Calculated properties

[r2SCAN+rVV10] CsCeThTe6 in Amm2, orthorhombic: distance between nearest tellurium atoms = 2.93 Å, shortest Th–Te distance = 3.16 Å, shortest Ce–Te distance = 3.18 Å, shortest Cs–Te distance = 3.89 Å
[r2SCAN+rVV10] CaMnBi2 in P4/nmm, tetragonal: D(EF) = 0.23 per eV per atom